Computed values

1. CaAg₄P₂ (#65), pressure: 10 GPa: r2SCAN maximum first-shell bond length around silver 2.859 Å, dilatation ΔV/V -8.809 %
2. Au₃Ag₂ (#12), pressure: 4 GPa: r2SCAN maximum first-shell bond length around silver 2.892 Å, dilatation ΔV/V -2.771 %
3. BaCaIrAgN (Imma), -0.5% biaxial strain in the (001) plane: r2SCAN maximum first-shell bond length around silver 3.308 Å, relative change in the (001) interplanar spacing 0.474 %
4. Ag₃Sb (#59), +2.25% (010) biaxial strain: r2SCAN maximum first-shell bond length around silver 3.194 Å, relative change in the (010) interplanar spacing -2.223 %